DFT results

At the DFT (r2SCAN) level, In3Mg7Si (space group P-6m2) shows a mean atomic volume of 22.4 Å³/atom. At the r2SCAN+rVV10 level, the (112) facet of La2PbTe4 (space group I-42d) shows a surface energy per unit area of 0.53 J/m^2. At the r2SCAN, quasi-harmonic to first order level, InRaO3 (space group Pm-3m) shows an average linear CTE at 300 K (r2SCAN) of 13.5 10⁻⁶/K, a r²SCAN mean coefficient of linear thermal expansion (CLTE) between 300 and 1000 K of 15.0 10⁻⁶/K, an average Grüneisen parameter at 300 K (r2SCAN) of 1.88 and a (∂P/∂T)_V at 300 K (r2SCAN) of 4.46 MPa/K. According to hybrid DFT (HSE06), TaTi2Gd5O14 (space group P1) has a computed minimum direct band gap of 4.75 eV. According to r2SCAN+rVV10, Be13Cu2Te14 (space group Pm) (temperature: 300) has a four-phonon contribution to the total scattering rate of heat-carrying phonons at 300 K (BTE, r2SCAN) of 15.0 % and a Λ50 at 300 K (phonon BTE, r2SCAN) of 44.1 nm. According to DFT (r2SCAN), Ca3Y2C10 (space group C2/m) has a reflectance difference between polarizations at 633 nm of 36 points, an average interband ε2 from 800 to 2500 nm of 12.8, a spectrally averaged (700–1350 nm) volume-normalised absorption of a small nanosphere in water of 30.2 μm² per μm³ and a spectrally averaged (400–700 nm) volume-normalised absorption of a small nanosphere in water of 18.5 μm² per μm³. According to DFT (r2SCAN), SmNi2P2 (space group I4/mmm) has a phonon-limited resistivity at 300 K along the most conductive direction (r2SCAN) of 12.80 μΩ·cm. At the DFT (r2SCAN) level, the (102) facet of Pd2LaBaO4 (space group P4/mmm) shows an electron work function of 3.94 eV. At the r2SCAN+rVV10 level, MgCdS2 (space group P3m1) (temperature: 300) shows a maximum directional lattice thermal conductivity at 300 K from the Boltzmann transport equation with r2SCAN of 10.81 W/m-K, a r2SCAN-BTE orientationally averaged lattice thermal conductivity at 300 K in the isotopically pure limit of 8.59 W/m-K, a four-phonon contribution to the total scattering rate of heat-carrying phonons at 300 K (BTE, r2SCAN) of 17.3 %, a Λ50 at 300 K (phonon BTE, r2SCAN) of 34.6 nm, a BTE-calculated LTC along the a axis at 300 K using r2SCAN of 10.81 W/m-K and a κph(300 K) parallel to b from the Peierls–Boltzmann equation at the r²SCAN level of 10.81 W/m-K. According to B3LYP, CaGe3Se4 (space group Pm) has a formation energy per atom of -0.70 eV atom⁻¹. According to DFT (r2SCAN), CaMoO3 (space group Pnma) has a largest atom-resolved magnetic moment of 0.86 μB, a saturation magnetization of 0.00 T, an absolute spin polarisation at the Fermi level of 0.00 % and an energetic preference for ferromagnetism over the lowest-lying alternative ordering of -90 meV per magnetic atom. At the DFT-PBEsol level, AlZrHfSi (space group Amm2) shows a density of 7.48 g/cm3, a decomposition energy ΔEd (compound minus competing phases) of 58 meV atom⁻¹ and a density of states at the Fermi level of 0.50 per eV per atom.